Ir1 Ru7 [P6̄m2] was studied in DFT (PBEsol), where its density of states N(E) averaged over approximately EF ± 0.2 eV equals 0.754 states/eV per atom.
WMo5Al2 [P-4m2] was studied in DFT (PBEsol), where its ΔHf equals -0.22 eV per atom.